DFT results

Task: estimate the DFT-LDA result for CuPt-ordered InAs0.5Sb0.5 (under biaxial strain of +1.6% in the (11-20) plane).
Answer: V/N 32 Å3/atom